{"compound": "NaMgAlH6", "space_group": "P-31c", "method": "r2SCAN", "ΔHf [eV atom⁻¹]": -0.23}
{"compound": "Li5Ba6Cu5MgGe4Si2S24", "space_group": "P2", "method": "r2SCAN", "ΔHf [eV atom⁻¹]": -1.26}
{"compound": "normal spinel MnGa2O4", "method": "r²SCAN+U", "ΔHf [eV atom⁻¹]": -2.17}
{"compound": "orthorhombic Al3TiN4 (aluminum titanium nitride)", "space_group": "Pmn21", "method": "r2SCAN", "ΔHf [eV atom⁻¹]": -1.47}
{"compound": "monoclinic Co-Pt compound Co3Pt", "space_group": "P2/c", "method": "r2SCAN", "ΔHf [eV atom⁻¹]": -0.02}
{"compound": "orthorhombic Th-Ni compound ThNi", "space_group": "Cmcm", "method": "r2SCAN", "ΔHf [eV atom⁻¹]": -0.39}
{"compound": "monoclinic CuScS2 (copper scandium sulfide)", "space_group": "C2/m", "method": "r2SCAN", "ΔHf [eV atom⁻¹]": -1.49}
{"compound": "triclinic CsSe3S3", "space_group": "P1", "method": "r²SCAN+rVV10", "ΔHf [eV atom⁻¹]": -0.35}